Calculated properties

r2SCAN meta-GGA gives the (010) surface of MgHg2SeTe2 (Cm) (4.5 Å film) an ionisation energy of 5.67 eV.

EV93 gives monoclinic CMoN2Ta2 (Pm, #6) a DOS within ~0.4 eV of EF of 0.199 states/eV per atom.